Within r²SCAN, Ni₄YLa₃ in Pmm2 is found to have a real part of the relative permittivity at 633 nm of -0.19 and an imaginary part of the dielectric function at 633 nm of 21.
Within HSE, AgZn2GaSe4 in I-42m is found to have a calculated minimum direct energy gap of 1.84 eV and a calculated fundamental gap including spin–orbit effects of 1.76 eV.
In₄Ag₅Ba₂ in Fmmm was studied in r²SCAN, where its principal EFG component V_zz at the Ba site equals 4.42 ×10²¹ V/m², its Ba quadrupolar asymmetry parameter η_Q equals 0.89, its Ba quadrupolar coupling constant C_Q (absolute value) equals 25.2 MHz, its highest-frequency Ba NQR line equals 14.2 MHz, its principal EFG component V_zz at the In site equals -12.0 ×10²¹ V/m² and its In quadrupolar asymmetry parameter η_Q equals 0.19.
Pd₆VZr in P4/mmm was studied in r²SCAN, where its real part of the relative permittivity at 633 nm equals 15 and its imaginary part of the dielectric function at 633 nm equals 40.
Within r²SCAN, PbCs in I4₁/acd is found to have a calculated minimum direct energy gap of 0.73 eV and a calculated fundamental gap including spin–orbit effects of 0.65 eV.
Within r²SCAN, ruthenium-99 Mössbauer spectra of RuNi₂CaO₆ in R3 is found to have a Ru isomer shift relative to Ru metal of 0.04 mm/s, an eQV_zz(Ru) of -0.25 mm/s, a principal EFG component V_zz at the Ru site of -3.28 ×10²¹ V/m² and a Ru quadrupolar asymmetry parameter η_Q of 0.80.
LuPu2O6 in Immm was studied in r2SCAN+U, where its Pu–O nearest-neighbor distance equals 2.26 Å and its Lu–O nearest-neighbor distance equals 2.31 Å.
Fe₄ScAs₁₂ in Im-3 was studied in r²SCAN, where its mean Bader effective charge Q_B of Sc equals 1.64 e, its mean Bader effective charge Q_B of Fe equals 0.26 e and its mean Bader effective charge Q_B of As equals -0.22 e.
Y3NiAu in C2/m was studied in r²SCAN, where its Ni–Ni nearest-neighbor distance equals 2.44 Å, its Y–Ni nearest-neighbor distance equals 2.69 Å and its Au–Au nearest-neighbor distance equals 2.86 Å.
Ba2ErCu3O7 in Pmmm was studied in r²SCAN, where its plasma frequency ω_p equals 2.19 eV, its Fermi velocity v_F (rms) equals 3.55 ×10⁵ m/s, its ρλ equals 38.6 ×10⁻¹⁶ Ω m², its ħω_p,min equals 0.64 eV, its max. plasma freq. equals 3.26 eV and its best-axis ρλ equals 18.7 ×10⁻¹⁶ Ω m².
WTa₂Te₆ in C2/m was studied in r2SCAN+rVV10, where its E_f equals -0.29 eV atom⁻¹.
Y2IrAu in Fm-3m was studied in r²SCAN, where its ε_2 at 0.5 eV excluding the intraband (Drude) term equals 91, its ε_2 at 0.75 eV excluding the intraband (Drude) term equals 32, its ε_2 at 1 eV excluding the intraband (Drude) term equals 15, its ε_2 at 1.25 eV excluding the intraband (Drude) term equals 6.7, its ε_2 at 1.5 eV excluding the intraband (Drude) term equals 8.0 and its ε_2 at 2 eV excluding the intraband (Drude) term equals 9.5.